Computed values

Task: estimate the HSE06 result for N₃ScW in Ama2 (lattice fixed to that of YWN₃).
Answer: calculated E_g 2.00 eV

Q: What does HSEsol give for Ru₅Si₄Ta in P4/mmm (at a pressure of 8 GPa)?
A: The calculated E_g is 0.00 eV.